Simulation summary

## tetragonal BaSr2GaO4F (I4/mcm), Cd(Ga) defect, 1 in every 4 substituted
GGA-PBEsol results
computed maximum gap around the Fermi energy: 3.723 eV
computed E_LUMO − E_HOMO: 0.000 eV

## orthorhombic RbPS3 (Immm)
HSE results
computed lowest direct bandgap: 2.934 eV